First-principles data

- Li2CuBi (Fm-3m), at 8 GPa: r²SCAN+D3(BJ) DOS within ~0.2 eV of EF 0.278 states/eV per atom, average band velocity magnitude at EF 7.933 10⁵ m/s